r²SCAN+U gives Co1 O5 Si2 (P21) a theoretical electronic band gap of 3.96 eV. HSE06 predicts that N2 Na2 Si1 (P42/mcm) has a net magnetic moment μ of 0.00 μB/atom. a learned potential, on a structure that the potential relaxed and DFT didn't gives Al2 Be1 C2 (Pnma) a V_MLIP (MLIP-relaxed geometry, not DFT-relaxed) of 9.98 Å3/atom, a MLIP formation energy (MLIP-relaxed structure, no DFT relaxation) of -0.261 eV atom⁻¹ and a machine-learned force field energy above the hull of competing phases (MLFF-optimised geometry, not optimised by DFT) of 37 meV/atom. r²SCAN+U gives Co1 O2 Rb1 (Ama2) a maximum local magnetic moment of 2.68 μ_B, a μ0M of 0.00 T and a magnetic energy difference ΔE = E_other − EFM (lowest-energy other order) of -302 meV per magnetic atom. r²SCAN+rVV10 gives Li1 Rh1 Te2 (P-3m1) an enthalpy of formation of -0.69 eV atom⁻¹. r2SCAN predicts that Ga2 Ge1 Hg1 P4 (I-4) has a theoretical electronic band gap of 0.82 eV. AFQMC on cohesion (against r²SCAN) gives C3 Ca3 S1 (Cm) an AFQMC correction to the cohesive energy of -0.19 eV atom⁻¹. r2SCAN gives Y2Sc3Cu5Ge5 (R3m) a theoretical electronic band gap of 0.00 eV. PBEsol+DMFT at 600 K with a fixed double counting, paramagnetic gives Ca2 Co1 O5 Ru1 (Cc) (double counting: fixed, kelvin: 600) a band gap of the paramagnetic state from DMFT of 0.0 eV, a largest long-time local moment (z component, paramagnetic DMFT) of 2.7 μ_B and a maximum instantaneous local moment along a single axis (DMFT) of 2.79 μ_B. r2SCAN predicts that Mg1 Pb5 (I4/mcm) has a net magnetic moment μ of 0.00 μB/atom. PBE gives hexagonal Y2O2S (P-3m1) a volume per atom of 16.6 Å3/atom. r2SCAN predicts that Cu1 S4 V2 (I41/amd) has a maximum local magnetic moment of 1.50 μ_B, a μ0M of 0.29 T, a modulus of the electron spin polarization P(EF) of 98 % and a magnetic energy difference ΔE = E_other − EFM (lowest-energy other order) of 13 meV per magnetic atom. r2SCAN gives Ba1 Cd4 Sr1 (Imm2) an enthalpy of formation of -0.37 eV atom⁻¹. r²SCAN+U+rVV10 predicts that Fe2O3·H2O (P2/c) has a maximum local magnetic moment of 3.92 μ_B, a μ0M of 0.00 T and a magnetic energy difference ΔE = E_other − EFM (lowest-energy other order) of -244 meV per magnetic atom. When FeO(OH) (α (goethite), Pnma) is measured, the ordered moment is 4 μB (for Fe). When FeOOH (goethite, Pnma) is measured, the saturation magnetisation is 0.0025 T (weak moment from uncompensated spins at vacancies). optB86b-vdW gives I1 Ir1 Se1 (P21/c) (spin polarization neglected) a crystallographic density Dx of 9.46 g/cm3 and a density of states at the Fermi level of 0.313 per eV per atom. r²SCAN+U predicts that Cr4 O12 Rb3 (R3) has a crystallographic density Dx of 3.45 g/cm3 and an energy relative to competing phases of 63 meV/atom.